{"formula": "monoclinic As2O3 (diarsenic trioxide)", "sg": "C2, #5", "xc": "DFT-LDA", "directionally averaged hole effective mass (harmonic mean) [m0]": 1.273}
{"formula": "AgCuSn", "sg": "I4/mmm", "case": "(100) surface, 6.2 Å film", "xc": "r2SCAN meta-GGA", "calculated E_gap [eV]": 0.00}
{"formula": "Cd3O2S", "sg": "Cc", "case": "(010) surface, 5.7 Å film", "xc": "HSE06 hybrid DFT", "ionization potential [eV]": 6.71}
{"formula": "PdGeSe4", "case": "neutral Se vacancy (next to 2 Ge and 1 Pd) in a sheet, 36-atom cell, from the pure elements", "xc": "HSE06 hybrid DFT", "remark": "doubtful: it includes the strain energy of another functional's geometry", "formation energy E_f [eV]": 0.42}
{"formula": "monoclinic Zn2HgCdTe3Se", "sg": "Pm, #6", "xc": "GAM", "atomic volume [Å³/atom]": 33.4}
{"formula": "InCu5Au6", "case": "(001) thin film, t_film ≈ 13 Å, surface ∥ parent {110}_cubic, outermost Au → Ag", "xc": "WC", "average DOS within approximately ±0.2 eV of the Fermi level [states/eV per atom]": 0.276}
{"formula": "tetragonal In3Au12Cr", "sg": "P4/mmm, #123", "case": "Ag_{In} defect (site 1 of 2), 1 out of 6", "xc": "SevenNet-l3i5 (machine-learned potential)", "substitutional energy [eV]": 0.23}
{"formula": "trigonal CoCuK2H6(11-20)", "sg": "P-3m1, #164", "case": "film thickness 11.1 Å", "xc": "r2SCAN meta-GGA", "ionization potential [eV]": 3.06}
{"formula": "orthorhombic I (iodine)", "sg": "Cmcm, #63", "case": "V_{I} (q = 0) defect (site 2 of 2), 32-site supercell", "xc": "HSE06+D3(BJ)", "calculated ε(lowest unoccupied) − ε(highest occupied) [eV]": 0.000}
{"formula": "orthorhombic Ga3InZn4Zr8", "sg": "Immm, #71", "xc": "r2SCAN meta-GGA", "remark": "doubtful: it includes the strain energy of another functional's geometry", "enthalpy of mixing ΔH_mix from the I4/mmm end members Zr2ZnIn and Zr2ZnGa [meV/atom]": 3.304}
{"formula": "rhombohedral Ba3SeF3", "sg": "R-3, #148", "case": "As_{Se} defect, 1 out of 4", "xc": "GGA-PBEsol", "net magnetic moment of the simulation cell (spin only) [μB]": 0.997, "maximum local spin moment [μB]": 0.013}
{"formula": "tetragonal BiAuPd14", "sg": "P4/mmm, #123", "case": "V_{Pd} (q = 0) defect (site 2 of 5), 32-site supercell", "xc": "r2SCAN meta-GGA", "average DOS within approximately ±0.4 eV of the Fermi level [states/eV per atom]": 1.239}
{"formula": "YPt2Cu", "sg": "I4/mmm", "xc": "r2SCAN meta-GGA", "formation energy from the elements [eV/atom]": -0.81}
{"formula": "monoclinic Ba3WO6 (tribarium tungstate)", "sg": "C2/m, #12", "case": "(010) surface, film thickness 9.1 Å", "xc": "r2SCAN meta-GGA", "CBM depth below vacuum [eV]": 2.53}
{"formula": "CuCoNiS4", "sg": "Imma", "case": "neutral Cu-on-Ni antisite, 28-atom cell", "xc": "DFT-LDA", "average DOS within approximately ±0.4 eV of the Fermi level [states/eV per atom]": 0.551}
{"formula": "tetragonal Zn3LiRu2Zr6", "sg": "I4mm, #107", "xc": "r2SCAN meta-GGA", "formation energy from the elements [eV/atom]": -0.35}
{"formula": "monoclinic NiPd2(001)", "sg": "C2/m, #12", "case": "film thickness 11.6 Å", "xc": "GGA-PBEsol", "magnetic moment per atom [μB per atom]": 0.50}
{"formula": "CsAcSSe", "sg": "R3m", "xc": "GGA-PBEsol", "remark": "doubtful", "directionally averaged hole effective mass (harmonic mean) [m0]": 0.882}
{"formula": "tetragonal ZnRh2Hf", "sg": "P4/mmm, #123", "xc": "GGA-PBEsol", "average DOS within approximately ±0.4 eV of the Fermi level [states/eV per atom]": 0.183}
{"formula": "Rh2CuGe", "sg": "Fm-3m", "case": "neutral N interstitial, 32-atom cell, from the pure elements", "xc": "TPSS", "remark": "doubtful: it includes the strain energy of another functional's geometry", "formation energy E_f [eV]": 3.51}
{"formula": "D019 Ir3W", "sg": "P63/mmc, #194", "xc": "HSE06 hybrid DFT", "average DOS within approximately ±0.4 eV of the Fermi level [states/eV per atom]": 0.441}
{"formula": "HgZn7SeTe7", "sg": "Pm", "case": "neutral Te vacancy (site 2 of 7), 32-atom cell, from the pure elements", "xc": "HSE06 hybrid DFT", "remark": "doubtful: it includes the strain energy of another functional's geometry", "formation energy E_f [eV]": 3.22}
{"formula": "tetragonal AgPd3Ti2", "sg": "P4/mmm, #123", "case": "He_{i} (q = 0) defect, pure-element reservoirs, 24-atom supercell", "xc": "BEEF-vdW", "remark": "doubtful: it includes the strain energy of another functional's geometry", "formation energy E_f [eV]": 3.85}
{"formula": "tetragonal CuZrSiAs", "sg": "P4/nmm, #129", "xc": "GGA-PBEsol", "atomic volume [Å³/atom]": 15.8}